Simulation summary

crystal & space group & theory & result \\
\hline
RhOF & P2$_{1}$ & r2SCAN & elastic stiffness constant C$_{44}$ 64.2 GPa; elastic stiffness constant C$_{55}$ 56.8 GPa; elastic stiffness constant C$_{66}$ 128 GPa; elastic stiffness constant C$_{15}$ 1.9 GPa; elastic stiffness constant C$_{25}$ -3.4 GPa; elastic stiffness constant C$_{35}$ -5.7 GPa \\
YAgGa intermetallic & Imm2 & r2SCAN & ε$_{2}$^inter(3 eV) 9.8; ε$_{2}$^inter(5 eV) 7.6 \\
CaB2S4 & Cccm & r2SCAN shifted to the HSE06 gap & direct absorption onset at α = 1 μm⁻¹ 4.61 eV; theoretical optical absorption onset relative to E$_{g}$ 1.35 eV; direct absorption onset at α = 10 μm⁻¹ 5.01 eV; direct absorption coefficient at 589 nm 0.00 per μm; theoretical maximum power conversion efficiency of a 0.5 μm thick solar cell from direct absorption 0.0 % \\
HgInF & P4/nmm & r2SCAN & real relative permittivity (n² − k²) at 633 nm 14; imaginary part of the dielectric function at 633 nm 16 \\
VNi$_{2}$Rh intermetallic & Pmmn & r2SCAN & plasma energy 2.55 eV; Fermi-surface rms average of v$_{F}$ 2.28 ×10⁵ m/s; electrical resistivity times electron MFP 20.2 ×10⁻¹⁶ Ω m²; minimum plasma frequency 2.35 eV; highest plasma frequency ω$_{p}$ in any direction 2.70 eV; figure of merit ρλ along the optimal transport axis 17.9 ×10⁻¹⁶ Ω m² \\
InO$_{2}$H & Pnnm & r2SCAN + SOC & energy separation of the spin-split valence bands 0.00 meV; coefficient α of the SOC-induced valence-band spin splitting 0.00 eV Å; conduction-band spin splitting Δ$_{c}$ 0.00 meV; conduction-band spin-splitting coefficient α 0.00 eV Å \\
BaIn$_{2}$Sb$_{2}$ (barium indium antimonide) & R$\bar{3}$m & r2SCAN+rVV10 & orbital-resolved DOS at E$_{F}$ for Ba 5d (eV⁻¹ per Ba atom) 0.001; orbital-resolved DOS at E$_{F}$ for In 5s (eV⁻¹ per In atom) 0.002; orbital-resolved DOS at E$_{F}$ for In 5p (eV⁻¹ per In atom) 0.001; orbital-resolved DOS at E$_{F}$ for Sb 5s (eV⁻¹ per Sb atom) 0.001; orbital-resolved DOS at E$_{F}$ for Sb 5p (eV⁻¹ per Sb atom) 0.005 \\
B2 PdBe & Pm$\bar{3}$m & r2SCAN & enthalpy of formation -0.58 eV atom⁻¹ \\